DFT results

Task: estimate the DFT-r2SCAN result for Y3Zn4Sn2 [C2/m, monoclinic].
Answer: interband contribution to ε_2 at 0.5 eV 41, interband contribution to ε_2 at 0.75 eV 20, interband contribution to ε_2 at 1 eV 23, interband contribution to ε_2 at 1.25 eV 29, interband contribution to ε_2 at 1.5 eV 24 and interband contribution to ε_2 at 2 eV 18

Q: What does r2SCAN+rVV10 give for KGdMnTe3 [Cmcm, orthorhombic]?
A: The calculated band gap is 1.7 eV.